Computed values

| formula | symmetry | system | theory | remark | result |
|---|---|---|---|---|---|
| Al2VNb | P4/mmm | Cr at the vanadium position (Cr_V), doped with 12.5% chromium | r2SCAN meta-GGA | - | lattice constant a 3.886 Å; lattice constant c 4.116 Å; mean distance from the doped site to its 12 nearest neighbours 2.810 Å; change in volume per atom 0.897 % |
| SnCu4Pt3 | P-1 | - | r2SCAN meta-GGA | - | lattice constant a 3.903 Å; lattice constant b 4.670 Å; lattice constant c 7.143 Å; density 14.08 g/cm³; mean distance to the nearest neighbour 2.636 Å; mean distance from Sn to its 12 nearest neighbours 2.737 Å |
| MgCu2-type Al2Sc | - | Cd at the Al position (CdAl), sublattice concentration 1/16 | r2SCAN meta-GGA | - | lattice constant a 7.586 Å; mean distance from the doped site to its 6 nearest neighbours 2.710 Å; change in volume per atom 1.217 % |
| Pt2PuSi2 | Cmme | - | DFT (PBEsol) | not the ground state | lattice constant a 5.887 Å; lattice constant b 5.918 Å; lattice constant c 9.801 Å |
| Ge7SiC4 | P3m1 | - | r2SCAN meta-GGA | - | lattice constant a 3.436 Å; lattice constant c 17.69 Å |
| MnCs3I5 | I4/mcm | Ra at the Cs position (RaCs) (10-fold site), sublattice concentration 1/12 | r2SCAN meta-GGA | - | lattice constant a 10.15 Å; lattice constant c 16.66 Å; mean distance from the doped site to its 10 nearest neighbours 3.967 Å; change in volume per atom -2.353 % |
| InMg3 | P63/mmc | Ge at the In position (GeIn), sublattice concentration 1/12 | r2SCAN meta-GGA | - | lattice constant a 6.269 Å; lattice constant c 5.171 Å; mean distance from the doped site to its 12 nearest neighbours 3.102 Å; change in volume per atom -0.832 % |
| Al8AsSb7 | P3m1 | Sn substituting for Sb (site 2 of 7), 1 in 21 | r2SCAN meta-GGA | - | lattice constant a 4.304 Å; lattice constant c 28.55 Å; mean distance from the doped site to its 4 nearest neighbours 2.640 Å; change in volume per atom 0.052 % |
| Au3Ba2Si | Pmm2 | Ag at the Au position (AgAu) (next to 2 Si), sublattice concentration 1/12 | r2SCAN meta-GGA | - | lattice constant a 4.552 Å; lattice constant b 4.612 Å; lattice constant c 7.992 Å; mean distance from the doped site to its 2 nearest neighbours 2.532 Å; change in volume per atom 0.254 % |
| calcium acetylide-III | C2/m | B at the C position (BC) (5-fold site), sublattice concentration 1/16 | r2SCAN meta-GGA | - | lattice constant a 7.180 Å; lattice constant b 3.869 Å; lattice constant c 7.372 Å; mean distance from the doped site to its nearest neighbour 1.362 Å; change in volume per atom 1.089 % |
| L10 IrNb | - | Zr at the Nb position (ZrNb), sublattice concentration 1/16 | r2SCAN meta-GGA | - | lattice constant a 2.874 Å; lattice constant c 3.862 Å; mean distance from the doped site to its 12 nearest neighbours 2.877 Å; change in volume per atom 0.710 % |
| CdZn4Te5 | Cm | - | r2SCAN meta-GGA | - | lattice constant a 14.54 Å; lattice constant b 4.376 Å; lattice constant c 10.75 Å |